First-principles data

[r2SCAN meta-GGA] Bi12SnO20 [I23]: theoretical density = 9.06 g/cm3, energy above the lowest-energy combination of other phases = 16 meV per atom, cohesive energy = 3.98 eV/atom
[r2SCAN meta-GGA] GeTe3 [Pmm2]: theoretical density = 6.16 g/cm3, energy above the lowest-energy combination of other phases = 114 meV per atom, cohesive energy = 2.60 eV/atom, DOS at EF = 0.33 per eV per atom
[r2SCAN meta-GGA] Nb7S8 [P3m1]: theoretical density = 5.93 g/cm3, energy above the lowest-energy combination of other phases = 54 meV per atom, cohesive energy = 5.75 eV/atom, DOS at EF = 0.56 per eV per atom
[GGA-PBEsol] Nb3Mn3C [Fd-3m]: theoretical density = 8.36 g/cm3, energy above the lowest-energy combination of other phases = 29 meV per atom, DOS at EF = 0.79 per eV per atom
[r2SCAN meta-GGA] C54 RuAl2: theoretical density = 6.24 g/cm3, energy above the lowest-energy combination of other phases = -82 meV per atom, cohesive energy = 5.26 eV/atom [observed: density 6.206 g/cm³ (X-ray)]
[r²SCAN+U] MgGaVO4 [Imma]: theoretical density = 4.68 g/cm3, energy above the lowest-energy combination of other phases = 35 meV per atom
[GGA-PBEsol] Y3ZnIn2 [P4/mmm]: theoretical density = 6.42 g/cm3, energy above the lowest-energy combination of other phases = -2 meV per atom, DOS at EF = 0.59 per eV per atom
[r2SCAN meta-GGA] SiBCNH3Cl5 [P21/m]: theoretical density = 1.76 g/cm3, energy above the lowest-energy combination of other phases = 112 meV per atom, cohesive energy = 3.96 eV/atom
[r²SCAN+rVV10] Cu3GeTe4 [I-42m]: theoretical density = 6.23 g/cm3, cohesive energy = 3.43 eV/atom, DOS at EF = 0.41 per eV per atom
[r2SCAN meta-GGA] Zn2SeS [R3m]: theoretical density = 4.75 g/cm3, energy above the lowest-energy combination of other phases = 13 meV per atom, cohesive energy = 3.01 eV/atom
[r2SCAN meta-GGA] manganese tetraboride (MnB4) [Pnnm]: theoretical density = 4.53 g/cm3, energy above the lowest-energy combination of other phases = -34 meV per atom, cohesive energy = 5.83 eV/atom, DOS at EF = 0.05 per eV per atom [observed: MnB4 (monoclinic): density 4.45 g/cm³ (theoretical density)]
[GGA-PBEsol] La2Rh6B [Fm-3m]: theoretical density = 10.63 g/cm3, energy above the lowest-energy combination of other phases = 32 meV per atom, DOS at EF = 0.79 per eV per atom
[r²SCAN+rVV10] SrPbMnS4 [Fdd2]: theoretical density = 4.46 g/cm3, energy above the lowest-energy combination of other phases = 171 meV per atom, cohesive energy = 4.05 eV/atom
[r2SCAN meta-GGA] ErPdGa5 [P4/mmm]: theoretical density = 8.17 g/cm3, energy above the lowest-energy combination of other phases = 25 meV per atom, DOS at EF = 0.32 per eV per atom
[r2SCAN meta-GGA] AlZr4N3 [Pm-3m]: theoretical density = 6.38 g/cm3, energy above the lowest-energy combination of other phases = 618 meV per atom, cohesive energy = 6.08 eV/atom, DOS at EF = 0.31 per eV per atom
[r2SCAN meta-GGA] α-lead dioxide [Pbcn], non-spin-polarized: theoretical density = 9.63 g/cm3, cohesive energy = 3.76 eV/atom, DOS at EF = 0.025 per eV per atom [observed: PbO2 (rutile, P42/mnm): cohesive energy 232.3 kcal/mol, or 3.358 eV per atom; PbO2 (α, Pbcn): density 9.67 g/cm³]